Computed values

Calculations on an O atom (bonded to 2 Ge at 1.74 to 1.79 Å with an angle of 132°; 0.1 Å into the amorphous GeO2 from the interface) in a stack of GeO₂/Ge(110) stack with PBEsol ΔSCF on HSE06 geometries (remark: atoms' shifts narrowly missed their lab check; one small model of the interface) yield an oxygen 1s binding energy minus its average over the interior of the amorphous GeO₂ layer of -0.80 eV, an initial-state ΔBE(O 1s) vs. mean line in the a-GeO₂ interior of 0.05 eV and a core-hole screening contribution to the O 1s shift with respect to the average line in the interior of the amorphous GeO₂ of -0.85 eV.
Calculations on a C dopant on an Al site (C_Al) in alpha-alumina (charge -1, atom: O with 1 C at 1.50 Å and 3 Al at 1.94 to 2.12 Å, 1.5 Å from the defect) with r2SCAN ΔSCF (remark: such values missed their lab check) yield a binding-energy shift of the O 1s photoemission peak from its position in the defect-free material of 0.46 eV, an initial-state contribution to the O 1s core-level shift relative to the perfect crystal of 0.91 eV and a final-state term of the O 1s CLS (referenced to the defect-free bulk) of -0.45 eV.
With HSE06 ΔSCF on r2SCAN geometries, we obtain for O on N's site next to a vacancy of Si in Si2N2O (Cmc21) (charge -3, atom: O with 2 Si at 1.60 Å, part of the defect) (remark: such values missed their lab check) a binding-energy shift of the O 1s photoemission peak from its position in the defect-free material of -1.94 eV.
With LAK ΔSCF on r2SCAN geometries, we obtain for an O atom (neighbours Ga at 1.85 Å (which has 5 O), Ga at 1.89 Å (5 O), Zn at 1.92 Å (5 O); 3.03 Å from the defect) at an O vacancy holding two H (charge 0; as two H on metals; the missing O was bonded to 1 Ga and 2 Zn; nearest metals Zn at 1.5 Å, Zn at 2.7 Å, Zn at 2.8 Å, Zn at 3.5 Å and Ga at 3.5 Å) in amorphous InGaZnO4 (remark: not checked against measurements; a learned potential made the glass; the structure isn't a minimum in HSE06; includes a lasting rearrangement of the glass) an O 1s binding energy relative to the average for oxygen in the defect-free film of -0.30 eV.
Calculations on an O atom (bonded to 2 Si at 1.60 to 1.61 Å with an angle of 144°; 5.6 Å into the amorphous SiO2 from the interface at the Si face (0001) of 4H-SiC) in a stack of SiO2 on the polar faces of 4H-SiC with r2SCAN ΔSCF on HSE06 geometries (remark: atoms' shifts narrowly missed their lab check; one small model of the interface) yield an oxygen 1s binding energy minus its average over the interior of the amorphous SiO₂ layer of 0.01 eV.
With HSE06 ΔSCF on r2SCAN geometries, we obtain for an O atom (neighbours Ga at 1.86 Å (which has 5 O), Ga at 1.90 Å (4 O), In at 2.05 Å (5 O); 2.48 Å from the defect) at an O vacancy holding one H (charge +1; as H on metal; the missing O was bonded to 3 In and 1 Ga; nearest metals Ga at 1.7 Å, In at 2.3 Å, In at 2.6 Å, In at 2.7 Å and In at 3.3 Å) in In-Ga-Zn oxide (amorphous, 3:1:1 metal atomic ratio) (remark: not checked against measurements; a learned potential made the glass; without the cell's charged background, about 0.2 eV higher per unit of positive charge) an O 1s binding energy relative to the average for oxygen in the defect-free film of -0.03 eV.
Calculations on an O atom (neighbours In at 2.17 Å (which has 4 O), In at 2.20 Å (6 O), In at 2.21 Å (5 O), In at 2.42 Å (5 O); 2.63 Å from the defect) at an O vacancy (charge 0; the missing O was bonded to 3 In; nearest metals In at 1.8 Å, In at 2.2 Å, In at 2.3 Å, In at 2.8 Å and Ga at 3.8 Å) in non-crystalline In-Ga oxide of metal composition In:Ga = 3:1 with r2SCAN ΔSCF (remark: not checked against measurements; a learned potential made the glass) yield an O 1s binding energy relative to the average for oxygen in the defect-free film of -0.03 eV.
Calculations on an O atom (bonded to Ru, and to Si of the surface) of intact adsorbed RuO4 on surface of dried amorphous SiO₂, with exposed Si atoms under strain and 1.4 free OH per square nanometre (θ = 0.69 nm⁻²) with r2SCAN ΔSCF on r2SCAN+rVV10 geometries (remark: not checked against measurements; one small patch, and a learned potential made the glass; the surface is metastable, as it has a lower form; less sure, as electrons probably drifted into a level that the hole pulls down) yield an O 1s core-electron binding energy shift (ΔCEBE) relative to O bound to Ru in an isolated RuO₄ molecule of -0.79 eV and an O 1s final-state shift (screening part only) vs. Ru-bonded O in RuO₄(g) of -1.09 eV.
With HSE06 ΔSCF, we obtain for an O atom (bonded to 3 Hf at 2.06 to 2.22 Å; 1.7 Å from the defect's centre; 2.6 Å into the amorphous HfO2 from the interface) at an O vacancy (charge +2; 4.1 Å into the amorphous HfO2 from the interface) in a stack of amorphous HfO₂ film on amorphous Al₂O₃ (remark: atoms' shifts narrowly missed their lab check; one small model of the interface) an O 1s CLS vs. mean BE inside defect-free a-HfO₂ of 0.92 eV.
With r2SCAN ΔSCF on HSE06 geometries, we obtain for an O atom (bonded to 2 Si at 1.61 Å with an angle of 149°; 3.2 Å from the defect's centre; 0.8 Å into the amorphous SiO2 from the interface) at a Si dangling bond (backed by two Si and one Ge, a model of the Pb1 centre) (charge 0; spin moment 1 μB; 1.0 Å into the Si0.75Ge0.25 from the interface) in a stack of SiO₂ on the (001) surface of Si₀.₇₅Ge₀.₂₅ constrained in plane to the silicon lattice (remark: atoms' shifts narrowly missed their lab check; one small model of the interface; the alloy is an ordered stand-in; the mean of any spin-split line) an O 1s binding energy shift with respect to the same atom without the defect of -0.06 eV.
Calculations on a hydroxyl's O at interstitial H (charge -1; with two electrons trapped on metals) in amorphous In-Zn oxide (In:Zn = 1:2) with HSE06 ΔSCF on r2SCAN geometries (remark: a learned potential made the glass; without the cell's charged background, about 0.2 eV higher per unit of positive charge; most sites may ionize in a larger cell; some sites include a lasting rearrangement of the glass; most sites are probably less stable than at charge +1) yield an O 1s XPS binding-energy shift from the element's mean in the defect-free film (8-site average) of 1.15 eV, a ΔBE(O 1s) relative to the O mean in the defect-free film (min of 8 sites) of 0.55 eV and an O 1s binding energy minus its mean over O atoms in the defect-free film, highest of 8 sites of 2.12 eV.
Calculations on an O atom (neighbours Ga at 1.84 Å (which has 4 O), Ga at 1.87 Å (4 O), Ga at 2.01 Å (5 O)) in Ga₂O₃ (amorphous) (sample 4, generated by quenching, no defect introduced) with LAK ΔSCF on r2SCAN geometries (remark: not checked against measurements; a learned potential made the glass) yield an O 1s binding energy relative to the average for oxygen in the defect-free film of 0.15 eV.
With LAK ΔSCF on r2SCAN geometries, we obtain for an O atom (neighbours Ga at 1.89 Å (which has 4 O), Ga at 2.02 Å (5 O), In at 2.14 Å (5 O), In at 2.57 Å (5 O), In at 2.60 Å (6 O); 2.68 Å from the defect) at an O vacancy holding one H (charge -1; as H on metal; the missing O was bonded to 4 In; nearest metals In at 2.0 Å, In at 2.1 Å, In at 2.2 Å, In at 2.8 Å and Ga at 3.3 Å) in non-crystalline In-Ga oxide of metal composition In:Ga = 1:2 (remark: not checked against measurements; a learned potential made the glass; metals trap two of the electrons, and in HSE06 such forms are almost never as stable as charge +1; without the cell's charged background, about 0.2 eV higher per unit of positive charge) an O 1s binding energy relative to the average for oxygen in the defect-free film of -0.33 eV.
With HSE06 ΔSCF on r2SCAN geometries, we obtain for an O atom (neighbours In at 2.06 Å (which has 6 O), In at 2.07 Å (5 O), In at 2.18 Å (6 O)) in amorphous In-Ga-Zn oxide (In:Ga:Zn = 4:1:1) (defect-free, quenched sample 1) (remark: not checked against measurements; a learned potential made the glass) an O 1s binding energy relative to the average for oxygen in the defect-free film of -0.13 eV.
Calculations on an O atom (in C5H8O2; bonded to C, and to Si of the surface; accepting an H bond from O) of reacted acetylacetone (enol) (inserted into a surface Ge-Si bond) on dimer-reconstructed Si₀.₅Ge₀.₅(100) bearing OH on Si and H on Ge in all dimers, in an alternating left-right pattern along the row (θ = 0.82 nm⁻²) with PBEsol ΔSCF on r2SCAN+rVV10 geometries (remark: not checked against measurements; one random arrangement of the alloy; other products may be lower) yield an O 1s binding energy minus that of O bonded to C in gaseous acetylacetone of -0.97 eV.
Calculations on an O atom (neighbours Zn at 1.97 Å (which has 4 O), Zn at 2.03 Å (4 O), In at 2.20 Å (5 O), In at 2.23 Å (6 O); 2.71 Å from the defect) at interstitial H (charge -1; as H on metal; nearest metals In at 1.9 Å, In at 2.0 Å, Zn at 3.1 Å, Zn at 3.3 Å and Zn at 3.5 Å) in In-Ga-Zn oxide (amorphous, 2:1:2 metal atomic ratio) with r2SCAN ΔSCF (remark: not checked against measurements; a learned potential made the glass; usually not the lowest form at this charge; includes a lasting rearrangement of the glass; without the cell's charged background, about 0.2 eV higher per unit of positive charge) yield an O 1s binding energy relative to the average for oxygen in the defect-free film of -0.36 eV.